| Crystal | Space group | System | Functional | Remark | Result |
|---|---|---|---|---|---|
| tetragonal C<sub>2</sub>CaCoFe | I-4m2 | - | PBEsol | - | single-crystal elastic constant C33 185.6 GPa; single-crystal elastic constant C44 41.93 GPa; Hill-averaged Poisson ratio 0.252; v<sub>L</sub> (polycrystal) 6.946 km/s; shear sound speed (polycrystalline) 4.000 km/s; Debye temperature from elastic constants 589.9 K |
| monoclinic MgPb<sub>3</sub>S<sub>6</sub>Sn<sub>2</sub> | C2/m | - | r2SCAN | without LO-TO splitting | ω<sub>max</sub>(Γ) 311 cm-1 |
| monoclinic IrMn<sub>2</sub>O<sub>4</sub> | P2/m | - | HSE06 | - | theoretical bandgap 1.90 eV |
| orthorhombic BGaSb<sub>2</sub> | Aem2 | - | r2SCAN+rVV10 | - | mean atomic volume 21.4 Å³ per atom |
| cubic GeNi<sub>2</sub>Si | Fm-3m | 8 GPa | r2SCAN | - | N(E) within ~0.2 eV of E<sub>F</sub> 0.325 states/eV per atom; Fermi velocity averaged over the Fermi surface 6.810 10⁵ m/s |
| triclinic AlAs<sub>4</sub>B<sub>2</sub>Ga | P1 | - | PET-OMat-S (machine-learned potential) | - | v<sub>L</sub> (polycrystal) 5.856 km/s; shear sound speed (polycrystalline) 3.437 km/s; Debye temperature from elastic constants 427.5 K |
| tetragonal GeNi<sub>3</sub>Pt<sub>3</sub>Si<sub>2</sub> | I-4m2 | 6 GPa | r2SCAN | - | mean atomic volume 13.9 Å³ per atom |
| rhombohedral IrLu<sub>3</sub>O<sub>6</sub> | R-3 | keeping the Sc<sub>3</sub>IrO<sub>6</sub> lattice | r2SCAN | - | mean nearest-neighbour distance 2.051 Å; average Lu-site bond length (6 nearest neighbors) 2.151 Å |
| monoclinic Ag<sub>2</sub>Ga<sub>2</sub>S<sub>5</sub>Zn | Cm | keeping the Ag<sub>2</sub>ZnIn<sub>2</sub>S<sub>5</sub> lattice | r2SCAN | - | orientationally averaged effective hole mass (harmonic average) 0.939 m₀ |
| monoclinic Ag<sub>2</sub>CdGeSTe<sub>3</sub> | Cm | Cm chemical order, 67% hetero-pairs | HSE06 | - | theoretical bandgap 0.70 eV |
| tetragonal HfNi<sub>2</sub>Si<sub>2</sub> | I4/mmm | -0.5% uniaxial strain parallel to [110] | r2SCAN | - | mean atomic volume 13.3 Å³ per atom |
| Cu5InF8 | C2/m | - | r2SCAN | doubtful: it relaxed to a cell whose proportions differ from the given one's by over 8% | orientationally averaged effective hole mass (harmonic average) 5.564 m₀ |
| orthorhombic AgPt<sub>5</sub> | Cmmm | - | WC | - | N(E) within ~0.2 eV of E<sub>F</sub> 1.144 states/eV per atom |
| cubic AlCo<sub>8</sub>Fe<sub>4</sub>Si<sub>3</sub> | Pm-3m | +1.5% equibiaxial strain in (001) | PET-OMat-S (machine-learned potential) | - | E<sub>strained</sub> − E<sub>unstrained</sub> 2.984 meV atom⁻¹; half-trace of the in-plane stress tensor (compression negative) 2.985 GPa |
| orthorhombic GaVO<sub>4</sub> (gallium vanadate) | Pnc2 | keeping the GaNbO<sub>4</sub> lattice | HSE06 | - | theoretical minimum direct energy gap 3.176 eV |
| tetragonal HfMnSb | P4/nmm | - | PBEsol | - | N(E) within ~0.2 eV of E<sub>F</sub> 0.630 states/eV per atom |
| FeAu | R-3m | spins ferromagnetic | WC | - | E<sub>form</sub> 0.28 eV/atom |
| Mg3SnSe4 | I-42m | - | HSE06 | - | theoretical minimum direct energy gap 2.377 eV |
| hexagonal HfSTe | P-6m2 | - | r2SCAN+rVV10 | - | E<sub>form</sub> -1.17 eV/atom |
| cubic InLi<sub>2</sub>Pd | F-43m | - | WC | - | N(E) within ~0.2 eV of E<sub>F</sub> 0.371 states/eV per atom; Fermi velocity averaged over the Fermi surface 8.843 10⁵ m/s |
| vacancy-ordered double perovskite cesium chloroplatinate | - | +1.6% strain along the [110] axis, no transverse cell relaxation | PET-MAD-S 1.6 (machine-learned potential) | - | E<sub>strained</sub> − E<sub>unstrained</sub> 0.453 meV atom⁻¹; axial stress under uniaxial loading (tensile positive) 0.298 GPa |
| 1T-chromium ditelluride | - | - | TPSS | - | N(E) within ~0.2 eV of E<sub>F</sub> 0.484 states/eV per atom; Fermi velocity averaged over the Fermi surface 5.561 10⁵ m/s; spin polarization near E<sub>F</sub> 38.64 %; highest spin moment of any atom 2.851 μB |
| NdIrInGa4 | P4/mmm | - | r2SCAN | doubtful: the run may have ended in a false, metastable or unconverged electronic or spin state | N(E) within ~0.2 eV of E<sub>F</sub> 2.022 states/eV per atom; spin polarization near E<sub>F</sub> 19.39 %; highest spin moment of any atom 0.313 μB |
| NiAg | Pmma | - | MACE-MPA-0 (machine-learned potential) | - | bulk modulus 114 GPa |